First-principles data

Formula, Case, Functional, Strain energy Es [meV/atom], Mean in-plane stress σ∥ (positive = tensile) [GPa]
brucite (MgH2O2), "+3% biaxial strain in the (0001) plane, other dimensions held", r2SCAN+rVV10, 8.562, 6.214